First-principles data

When Ru(PhEt)(chd) adsorbed on Ru(10-15) precovered with 5.9 CO per nm² (1.69 nm² cell, PhEt: ethylbenzene, chd: 1,3-cyclohexadiene) is calculated with rev-vdW-DF2 (remark: a bond is so stretched that an adsorbate may be little more than its pieces; an adsorbate's ring lies on the surface, and has nearly left its metal), the nearest-neighbour distance from adsorbate Ru to surface Ru is 2.55 Å, the smallest bond length between C of the adsorbate and Ru of the surface is 2.16 Å, the longest intra-adsorbate C-C bond length is 1.53 Å, the Ru–H bond length in the adsorbate is 1.99 Å and the Ru–C bond length in the adsorbate is 2.15 Å.
When Ru(acac) adsorbed on Al-terminated RuAl(100) precovered with 13.6 O per nm² (1.61 nm² cell, acac: acetylacetonate) is calculated with rev-vdW-DF2 (remark: the surface itself rearranges; the layer rearranges into a lower form than its reference; an adsorbed atom has sunk below the surface; the layer has a lower arrangement that the search missed; the search may have missed a lower arrangement of the layer; may include a further rebuilding of the surface), the nearest-neighbour distance from adsorbate Ru to surface Ru is 2.34 Å, the smallest bond length between Ru of the adsorbate and Al of the surface is 2.64 Å, the smallest bond length between O of the adsorbate and Al of the surface is 1.87 Å, the longest intra-adsorbate C-C bond length is 1.49 Å, the Ru–O bond length in the adsorbate is 2.38 Å and the longest intra-adsorbate C-O bond length is 1.32 Å.